Computed values

Ir4SbAs3S4 (space group R3, No. 146) by PBE0 (remark: doubtful: it includes the strain energy of another functional's geometry) -> energy of mixing from IrSbS and IrAsS in the P213 structure 27.51 meV/atom